Simulation summary

Hf3Sc2Zn6Zr (I4mm); r2SCAN+SOC (remark: doubtful: it includes the strain energy of another functional's geometry); alloy formation enthalpy from the P4/mmm parent compounds ScZr2Zn3 and ScHf2Zn3: -0.053 meV/atom